DFT results

With HSE06 hybrid DFT, we obtain for ZnHg2Cd2Se3S2 (Cm, No. 8) (+2% biaxial strain in the (100) plane, other dimensions held) a theoretical energy band gap of 0.93 eV.
Calculations on Cu4B4TeSSe6 (P1, No. 1) with HSE06 hybrid DFT yield a theoretical energy band gap of 2.24 eV.
With vdW-DF, we obtain for VWTe4 (Cmm2, No. 35) a theoretical energy band gap of 0.00 eV.
With HSE12, we obtain for BNH5Br (Cmc21, No. 36) a theoretical energy band gap of 6.86 eV.
With rev-vdW-DF2, we obtain for MgTeMoO6 (P21212, No. 18) (+3% biaxial strain in the (001) plane, other dimensions held) a theoretical energy band gap of 2.99 eV.
Calculations on HfZrVSe6 (P312) with HSE06 hybrid DFT yield a theoretical energy band gap of 0.00 eV.
Calculations on AlLiYLa (P4mm, No. 99) with HSE06 hybrid DFT yield a theoretical energy band gap of 0.00 eV.
With rVV10, we obtain for ReNbZr2S8 (Imm2, No. 44) (+1.5% uniaxial strain along [001], other dimensions held) a theoretical energy band gap of 0.00 eV.
With HSE06 hybrid DFT, we obtain for CsNa2TaSe4 (I-42m) a theoretical energy band gap of 2.94 eV.
With BEEF-vdW, we obtain for Sc5Ir4Pd (P4/mmm) a theoretical energy band gap of 0.00 eV.
Calculations on Ru6AgPt (P2/m, No. 10) with HSE06 hybrid DFT yield a theoretical energy band gap of 0.00 eV.
Calculations on Al4In2P3Sb3 (P3m1, No. 156) (-2% biaxial strain in the (0001) plane) with HSE06 hybrid DFT yield a theoretical energy band gap of 0.27 eV.
Calculations on Ru6WSi5 (Cmmm, No. 65) with HSEsol yield a theoretical energy band gap of 0.00 eV.
Calculations on Ni2MnMgN (P4/mmm, No. 123) with LAK yield a theoretical energy band gap of 0.00 eV.
With HSE06 hybrid DFT, we obtain for In4Au3Co (P-3m1, No. 164) a theoretical energy band gap of 0.00 eV.
With r2SCAN meta-GGA, we obtain for CuCaAs (P63/mmc, No. 194) (remark: doubtful: the gap is so narrow that the bands may be crossed or inverted) a theoretical energy band gap of 0.12 eV.
With HSE06 hybrid DFT, we obtain for MnNa3Cl5 (I4/mcm, No. 140) a theoretical energy band gap of 4.82 eV.
With r2SCAN0, we obtain for SnKH (P21/m, No. 11) a theoretical energy band gap of 1.61 eV.
Calculations on BiScSr2O6 (Fm-3m, No. 225) with MS2 yield a theoretical energy band gap of 2.88 eV.
With r2SCAN meta-GGA, we obtain for NiZn (Pm-3m) (on the lattice of NiNb) a theoretical energy band gap of 0.00 eV.
With HSE06 hybrid DFT, we obtain for YGeTaO6 (P312, No. 149) (-1% biaxial strain in the (0001) plane) a theoretical energy band gap of 5.23 eV.
With BEEF-vdW, we obtain for Pb5Cu (P4/mmm, No. 123) a theoretical energy band gap of 0.00 eV.
Calculations on Mg2Pb3Se5 (R-3m, No. 166) with HSE06 hybrid DFT yield a theoretical energy band gap of 0.73 eV.
Calculations on Zr3GeO8 (I-42m, No. 121) (+1.6% uniaxial strain along [001]) with HSE06 hybrid DFT yield a theoretical energy band gap of 5.82 eV.